amorphous InGaZnO_x (In/Ga/Zn molar ratio 5/1/3), O atom (bonded to 3 In and 2 Zn at 2.10 to 2.49 Å), undefected host, quenched structure no. 2; r2SCAN (remark: such values missed their lab check; a learned potential made the glass); quadrupole coupling C_Q of ¹⁷O: 1.32 MHz; field-gradient asymmetry η: 0.53
amorphous InGaZnO_x (In/Ga/Zn molar ratio 1/3/6), O atom (bonded to 1 In, 1 Ga and 2 Zn; 3.00 Å from the defect) at an O vacancy (charge 0; the missing O was bonded to 1 Ga and 2 Zn; nearest metals Ga at 1.5 Å, Zn at 1.6 Å, Zn at 2.6 Å, Ga at 2.9 Å and Zn at 3.7 Å); r2SCAN (remark: such values missed their lab check; a learned potential made the glass; includes a lasting rearrangement of the glass); quadrupole coupling C_Q of ¹⁷O: 4.43 MHz; field-gradient asymmetry η: 0.36
low-density non-crystalline InGaZnO4 (mass density 5.24 g/cm³), O atom (bonded to 4 In at 2.16 to 2.23 Å), undefected host, quenched structure no. 8; r2SCAN (remark: such values missed their lab check; a learned potential made the glass); quadrupole coupling C_Q of ¹⁷O: 1.78 MHz; field-gradient asymmetry η: 0.84
amorphous oxide of In and Ga in the atomic ratio 1:5, O atom (bonded to 3 Ga; 2.71 Å from the defect) at interstitial H (charge -1; as a hydroxyl; nearest metals Ga at 2.4 Å, Ga at 2.4 Å, In at 2.5 Å, In at 2.6 Å and Ga at 3.0 Å); r2SCAN (remark: such values missed their lab check; a learned potential made the glass; metals trap two of the electrons, and in HSE06 such forms are almost never as stable as charge +1); quadrupole coupling C_Q of ¹⁷O: 5.44 MHz; field-gradient asymmetry η: 0.33
amorphous oxide of Ga and Zn in the atomic ratio 5:1, O atom (of a hydroxyl; neighbours Ga at 1.86 Å (which has 4 O), Zn at 2.15 Å (4 O); H at 0.972 Å; 0.97 Å from the defect) at interstitial H (charge -1; as a hydroxyl; nearest metals Ga at 2.3 Å, Zn at 2.8 Å, Ga at 3.0 Å, Ga at 3.1 Å and Ga at 3.1 Å); LAK on r²SCAN geometries (remark: such values missed their lab check; a learned potential made the glass; metals trap two of the electrons, and in HSE06 such forms are almost never as stable as charge +1; the sign means little, as η is near 1); quadrupole coupling C_Q of ¹⁷O: -7.13 MHz; field-gradient asymmetry η: 0.90
amorphous oxide of In and Ga in the atomic ratio 1:1, O atom (bonded to 3 In and 1 Ga; 3.43 Å from the defect) at an O vacancy (charge +2; the missing O was bonded to 1 In and 2 Ga; nearest metals Ga at 1.9 Å, In at 2.5 Å, Ga at 2.7 Å, In at 3.4 Å and Ga at 3.5 Å); LAK on r²SCAN geometries (remark: such values missed their lab check; a learned potential made the glass; includes a lasting rearrangement of the glass); quadrupole coupling C_Q of ¹⁷O: 2.88 MHz
amorphous InGaZnO_x (In/Ga/Zn molar ratio 3/2/1), O atom (bonded to 3 In and 1 Zn; 2.99 Å from the defect) at an O vacancy (charge +2; the missing O was bonded to 2 In and 1 Ga; nearest metals In at 2.2 Å, Ga at 2.3 Å, In at 2.6 Å, In at 3.0 Å and Ga at 3.4 Å); HSE06 on r²SCAN geometries (remark: such values missed their lab check; a learned potential made the glass); quadrupole coupling C_Q of ¹⁷O: 3.12 MHz
amorphous oxide of In and Zn in the atomic ratio 1:2, O atom (bonded to 1 In and 3 Zn; 3.57 Å from the defect) at interstitial H (charge -1; as H on metal; nearest metals In at 1.9 Å, In at 1.9 Å, In at 3.1 Å, Zn at 3.1 Å and Zn at 3.2 Å); HSE06 on r²SCAN geometries (remark: such values missed their lab check; a learned potential made the glass; usually not the lowest form at this charge); quadrupole coupling C_Q of ¹⁷O: -3.11 MHz